Simulation summary

* tetragonal NaCdSb in P4/nmm, No. 129: PET-OMat-S (machine-learned potential) wavenumber of the lowest-lying optical phonon at the Brillouin zone centre (negative if imaginary) 39.59 cm⁻¹
* TiNi2 in Cmcm, +2% uniaxial strain along [010]: PBEsol wavenumber of the lowest-lying optical phonon at the Brillouin zone centre (negative if imaginary) 124.4 cm⁻¹
* YPdAg4 in R3m: HSE06 wavenumber of the lowest-lying optical phonon at the Brillouin zone centre (negative if imaginary) 39.52 cm⁻¹
* Ga5NAs4 in I-4: PBEsol wavenumber of the lowest-lying optical phonon at the Brillouin zone centre (negative if imaginary) 88.63 cm⁻¹
* trigonal GeRu2O6 in P-31m, No. 162: PBEsol wavenumber of the lowest-lying optical phonon at the Brillouin zone centre (negative if imaginary) 110.9 cm⁻¹
* rhombohedral NaLuBi2O6 in R3, No. 146: PBEsol wavenumber of the lowest-lying optical phonon at the Brillouin zone centre (negative if imaginary) 106.4 cm⁻¹
* tetragonal RhNi2Ag3 in P4/mmm, No. 123, on the lattice of RhNi2Zn3: MACE-MPA-0 (machine-learned potential) wavenumber of the lowest-lying optical phonon at the Brillouin zone centre (negative if imaginary) 129.9 cm⁻¹
* tetragonal Ta2CoRu5 in I4/mmm, No. 139: HSE06 wavenumber of the lowest-lying optical phonon at the Brillouin zone centre (negative if imaginary) 71.81 cm⁻¹
* rhombohedral In7P5Sb2 in R3m, No. 160: PET-MAD-S 1.6 (machine-learned potential) wavenumber of the lowest-lying optical phonon at the Brillouin zone centre (negative if imaginary) 24.24 cm⁻¹
* orthorhombic ScYPt2 in Amm2, No. 38: PET-MAD-S 1.6 (machine-learned potential) wavenumber of the lowest-lying optical phonon at the Brillouin zone centre (negative if imaginary) 75.84 cm⁻¹
* trigonal SrLaAg2Ga2 in P-3m1, No. 164: HSE06 (remark: doubtful: it relaxed to a cell whose proportions differ from the given one's by over 8%) wavenumber of the lowest-lying optical phonon at the Brillouin zone centre (negative if imaginary) 72.64 cm⁻¹
* TiSi2C3 in P3m1, +1% biaxial strain in the (10-10) plane: r2SCAN wavenumber of the lowest-lying optical phonon at the Brillouin zone centre (negative if imaginary) 140.8 cm⁻¹, mean κ_lat (T = 300 K) 127.3 W/(m K), lattice contribution to the thermal conductivity normal to the c axis at 300 K 160.1 W/(m K), κL along the c axis at 300 K 61.68 W/(m K), direction-averaged lattice contribution to the thermal conductivity at 300 K with every element isotopically pure 144.0 W/(m K)
* TiRhAg2 in I4/mmm, at 4.5 GPa: r2SCAN wavenumber of the lowest-lying optical phonon at the Brillouin zone centre (negative if imaginary) 74.57 cm⁻¹
* monoclinic strontium indate in P2_1, No. 4: PBEsol wavenumber of the lowest-lying optical phonon at the Brillouin zone centre (negative if imaginary) 42.68 cm⁻¹, direction-averaged optical dielectric constant 4.522, mean long-wavelength refractive index 2.126
* L12 Pt3In in Pm-3m, +3.6% uniaxial strain along [001], other dimensions held: HSE06 wavenumber of the lowest-lying optical phonon at the Brillouin zone centre (negative if imaginary) 89.53 cm⁻¹
* tetragonal BeOsGe in I4mm, No. 107: PET-OMat-S (machine-learned potential) wavenumber of the lowest-lying optical phonon at the Brillouin zone centre (negative if imaginary) 173.2 cm⁻¹, mean κ_lat (T = 300 K) 21.56 W/(m K), lattice contribution to the thermal conductivity normal to the c axis at 300 K 23.08 W/(m K), κL along the c axis at 300 K 18.51 W/(m K), direction-averaged lattice contribution to the thermal conductivity at 300 K with every element isotopically pure 23.92 W/(m K)